DFT results

Nb6PtGa in Pm-3 by OFR2 -> formation energy -0.33 eV per atom
YCu2Si in P63/mmc by DFT-PBEsol -> formation energy -0.48 eV per atom